In5N4P in R3m, -2.25% uniaxial strain along [0001]
functional: r2SCAN
electronic DOS in a window of about ±0.2 eV centered on the Fermi energy: 0.066 states/eV per atom
E_strained − E_unstrained: 4.993 meV atom⁻¹
uniaxial tensile stress (negative in compression): -3.999 GPa

Hf2TiSe6 in R-3, rhombohedral, +1.5% equibiaxial strain in (0001)
functional: rVV10
E_strained − E_unstrained: 4.174 meV atom⁻¹
mean in-plane stress (negative in compression): 1.805 GPa

ScZn4Al in F-43m, cubic
functional: HSE06
theoretical band gap: 0.00 eV

La4NiPt3Zn2 in Cm, monoclinic
functional: AM05
remark: doubtful: it includes the strain energy of another functional's geometry
alloy formation enthalpy from the Immm parent compounds La2Ni2Zn and La2Pt2Zn: -1.195 meV atom⁻¹

Y2TaVO8 in I-4m2
functional: r2SCAN
conduction-band effective mass: 1.65 m_0

L12 Au3Cu, sheared by +2.4% between the [110] and [001] axes
functional: HISS
E_strained − E_unstrained: 0.786 meV atom⁻¹
shear stress: 0.862 GPa

Y3AuCu2 in P4/mmm, tetragonal
functional: HSE12
electronic DOS in a window of about ±0.2 eV centered on the Fermi energy: 0.429 states/eV per atom

CaN2Cl2 in C2/m, +0.8% biaxial strain in the (001) plane
functional: rVV10
mean atomic volume: 25.5 A^3/atom